Calculations on the Rh(NH2)2Cl + NH3 → Rh(NH2)3 + HCl TS (protolysis, gas phase) (on the singlet potential energy surface) with ωB97X-D3(BJ) yield a distance between the Rh and Cl atoms of the bond being broken of 3.77 angstrom, a Mayer bond order for the Rh-Cl bond being cleaved of 0.07, a distance between the H and N atoms of the bond being broken of 1.18 angstrom, a Mayer bond order for the H-N bond being cleaved of 0.59, a distance between the Rh and N atoms of the bond being made of 1.99 angstrom and a Mayer's bond order for the nascent rhodium-nitrogen bond of 0.74.
Calculations on the gas-phase ligand exchange Rh(acac)(cod) + Al(CH3)2Cl → Rh(cod)Cl + Al(acac)(CH3)2 (acac: acetylacetonate, cod: 1,5-cyclooctadiene) with ωB97X-D3(BJ) yield a r(Rh–Cl) for the bond formed in the first product of 2.27 angstrom, a first-product Mayer bond order for the newly created Rh–Cl bond of 0.83, a Hirshfeld charge of Rh in the first product of 0.36 e, a newly formed Al–O bond distance in product 2 of 1.85 angstrom, a Mayer bond order between the newly bonded Al and O atoms in the second product of 1.34 and a Hirshfeld charge on Al in the second product of 0.50 e.
With PBE0-D3(BJ), we obtain for gaseous [RhCl(CO)2]2 a r(Rh-Cl) between the central atom and the ligand of 2.375 angstrom, a r(Rh-C) between the central atom and the ligand of 1.838 angstrom and a M···M distance (M = central atom) of 3.107 angstrom.